Simulation summary

At the r2SCAN on HSE06 geometries level, a Cu atom occupying a Zn lattice site next to a Zn vacancy in zinc oxide (ZnO) (charge +1, spin 2, about C1 symmetry, nucleus: O with 1 Cu at 1.82 Å and 2 Zn at 1.95 Å, 1.82 Å from the atom with the most spin) (remark: the ground state is unsure; sensitive to the k-mesh; in a test radical the isotropic part was over 25% off the all-electron value) shows a ¹⁷O hyperfine coupling (A_xx + A_yy + A_zz)/3 of -13.1 MHz and an anisotropic part b of the ¹⁷O hyperfine interaction (A∥ = a_iso + 2b) of -10.7 MHz.

According to r2SCAN on HSE06 geometries, C on Si's site next to Ge on Si's site in alpha-quartz SiO2 [P3221] (charge +1, spin 1/2, about C1 symmetry, nucleus: O with 2 Si at 1.60 to 1.62 Å, 2.57 Å from the atom with the most spin) (remark: in a test radical the isotropic part was over 25% off the all-electron value) has a ¹⁷O hyperfine coupling (A_xx + A_yy + A_zz)/3 of -5.77 MHz and an anisotropic part b of the ¹⁷O hyperfine interaction (A∥ = a_iso + 2b) of -12.6 MHz.

According to HSE06, a P atom occupying an O lattice site in alpha-alumina [R-3c, no. 167] (charge 0, spin 1/2, about C2 symmetry, nucleus: O with 4 Al at 1.86 to 2.03 Å, 2.73 Å from the atom with the most spin, mean of 2 alike) has a ¹⁷O hyperfine coupling (A_xx + A_yy + A_zz)/3 of -9.11 MHz, an anisotropic part b of the ¹⁷O hyperfine interaction (A∥ = a_iso + 2b) of -3.86 MHz, a nuclear quadrupole coupling constant of ¹⁷O of 3.28 MHz, a nuclear quadrupole coupling asymmetry η of 0.22, an integrated spin magnetization in the atom's Voronoi volume of 0.025 electrons and a s contribution to the site's PAW-sphere spin magnetisation of 0.001 electrons.

According to r2SCAN on HSE06 geometries, an interstitial W atom in baddeleyite-type hafnium oxide (charge +3, spin 1/2, about C1 symmetry, nucleus: O with 1 W at 2.03 Å and 3 Hf at 2.14 to 2.22 Å, 2.03 Å from the atom with the most spin) (remark: in a test radical the isotropic part was over 25% off the all-electron value) has a ¹⁷O hyperfine coupling (A_xx + A_yy + A_zz)/3 of -2.94 MHz and an anisotropic part b of the ¹⁷O hyperfine interaction (A∥ = a_iso + 2b) of -4.40 MHz.

At the r2SCAN on HSE06 geometries level, an O vacancy next to a Si vacancy in hafnon (hafnium silicate) (charge -3, spin 1/2, about Cs symmetry, nucleus: O with 2 Hf at 1.92 to 1.98 Å, 4.51 Å from the atom with the most spin) (remark: in a test radical the isotropic part was over 25% off the all-electron value) shows a ¹⁷O hyperfine coupling (A_xx + A_yy + A_zz)/3 of -7.63 MHz and an anisotropic part b of the ¹⁷O hyperfine interaction (A∥ = a_iso + 2b) of -2.90 MHz.

At the PBEsol on HSE06 geometries level, a Zn vacancy in IGZO (InGaZnO4) [P2/m, no. 10] (Ga and Zn ordered in rows, charge -1, spin 1/2, about Cs symmetry, nucleus: O with 1 Zn at 2.02 Å and 3 In at 2.15 to 2.19 Å, 2.71 Å from the atom with the most spin) (remark: this charge is never the stable one) shows a ¹⁷O hyperfine coupling (A_xx + A_yy + A_zz)/3 of 1.19 MHz, an anisotropic part b of the ¹⁷O hyperfine interaction (A∥ = a_iso + 2b) of -10.2 MHz and an integrated spin magnetization in the atom's Voronoi volume of 0.060 electrons.

At the DD-PBE0 on HSE06 geometries level, Mg on Ga's site next to a vacancy of O in beta-Ga2O3 [C2/m] (charge 0, spin 1/2, on the O site with 3 Ga at a mean 1.91 Å and the Ga site with 6 O at a mean 2.00 Å, about C1 symmetry, nucleus: O with 3 Ga at 1.88 to 2.04 Å and 1 Mg at 2.11 Å, 4.26 Å from the atom with the most spin) (remark: this charge is never the stable one) shows a ¹⁷O hyperfine coupling (A_xx + A_yy + A_zz)/3 of -15.1 MHz, an anisotropic part b of the ¹⁷O hyperfine interaction (A∥ = a_iso + 2b) of -1.64 MHz, a nuclear quadrupole coupling constant of ¹⁷O of -3.64 MHz and an integrated spin magnetization in the atom's Voronoi volume of 0.013 electrons.

At the DD-PBE0 on HSE06 geometries level, a Cu atom occupying a Ti lattice site in anatase (titanium dioxide) (charge +1, spin 2, about Cs symmetry, nucleus: O with 1 Cu at 2.04 Å and 2 Ti at 2.08 to 2.15 Å, 2.04 Å from the atom with the most spin) (remark: a lower, rearranged state exists) shows a ¹⁷O hyperfine coupling (A_xx + A_yy + A_zz)/3 of -18.6 MHz, an anisotropic part b of the ¹⁷O hyperfine interaction (A∥ = a_iso + 2b) of -28.6 MHz, a nuclear quadrupole coupling constant of ¹⁷O of -12.2 MHz and an integrated spin magnetization in the atom's Voronoi volume of 0.965 electrons.

At the r2SCAN on HSE06 geometries level, a Fe atom occupying a Sn lattice site in rutile tin dioxide [P42/mnm, no. 136] (charge 0, spin 2, about D2h symmetry, nucleus: O with 2 Sn at 2.03 to 2.04 Å and 1 Fe at 2.06 Å, 2.06 Å from the atom with the most spin, mean of 2 alike) (remark: in a test radical the isotropic part was over 25% off the all-electron value) shows a ¹⁷O hyperfine coupling (A_xx + A_yy + A_zz)/3 of -22.2 MHz and an anisotropic part b of the ¹⁷O hyperfine interaction (A∥ = a_iso + 2b) of -3.19 MHz.

At the PBEsol on HSE06 geometries level, a P atom occupying a Si lattice site in sinoite (disilicon dinitride oxide) (charge 0, spin 1/2, about C1 symmetry, nucleus: O with 1 Si at 1.65 Å and 1 P at 1.69 Å, 1.69 Å from the atom with the most spin) (remark: this charge is never the stable one) shows a ¹⁷O hyperfine coupling (A_xx + A_yy + A_zz)/3 of -121 MHz, an anisotropic part b of the ¹⁷O hyperfine interaction (A∥ = a_iso + 2b) of -24.8 MHz, a nuclear quadrupole coupling constant of ¹⁷O of -5.58 MHz and an integrated spin magnetization in the atom's Voronoi volume of 0.164 electrons.

At the DD-PBE0 on HSE06 geometries level, a Mn atom occupying an In lattice site in bixbyite indium oxide (charge +1, spin 3/2, on the In site with 6 O at a mean 2.18 Å, about S6 symmetry, nucleus: O with 4 In at 2.12 to 2.24 Å, 4.06 Å from the atom with the most spin, mean of 6 alike) shows a ¹⁷O hyperfine coupling (A_xx + A_yy + A_zz)/3 of -1.03 MHz, an anisotropic part b of the ¹⁷O hyperfine interaction (A∥ = a_iso + 2b) of -0.28 MHz, a nuclear quadrupole coupling constant of ¹⁷O of -1.36 MHz and an integrated spin magnetization in the atom's Voronoi volume of 0.005 electrons.

According to DD-PBE0 on HSE06 geometries, a Mg vacancy in magnesium oxide (MgO) (charge +1, spin 3/2, about C2v symmetry, nucleus: O with 5 Mg at 2.12 to 2.23 Å, with the most spin, mean of 2 alike) (remark: HSE06, which gave the structure, may spread the hole too far) has a ¹⁷O hyperfine coupling (A_xx + A_yy + A_zz)/3 of -17.3 MHz, an anisotropic part b of the ¹⁷O hyperfine interaction (A∥ = a_iso + 2b) of -41.0 MHz, a nuclear quadrupole coupling constant of ¹⁷O of -15.7 MHz and an integrated spin magnetization in the atom's Voronoi volume of 0.838 electrons.

According to PBEsol on HSE06 geometries, C on O's site in HfZrO4 [Pc] (polar orthorhombic phase, Hf and Zr in alternate (001) planes, charge -1, spin 1/2, on the O site with 2 Hf and 2 Zr at a mean 2.19 Å, about C1 symmetry, nucleus: O with 2 Zr at 2.13 to 2.25 Å and 2 Hf at 2.15 to 2.27 Å, 2.53 Å from the atom with the most spin) (remark: this charge is never the stable one) has a ¹⁷O hyperfine coupling (A_xx + A_yy + A_zz)/3 of -27.4 MHz, an anisotropic part b of the ¹⁷O hyperfine interaction (A∥ = a_iso + 2b) of -11.4 MHz, a nuclear quadrupole coupling constant of ¹⁷O of -1.23 MHz and an integrated spin magnetization in the atom's Voronoi volume of 0.075 electrons.